* Ti(HI)(NH)I<sub>2</sub>* on N/Ti-terminated TiN(100): rev-vdW-DF2 (remark: some starts fell apart, so it may be short-lived) shortest bond from adsorbate Ti to surface N 1.98 Å, shortest bond from adsorbate Ti to surface Ti 2.81 Å, shortest bond from adsorbate I to surface Ti 3.00 Å, shortest bond from adsorbate N to surface Ti 2.04 Å, longest Ti-I bond length within the adsorbate 3.14 Å, I-H bond length within the adsorbate 1.66 Å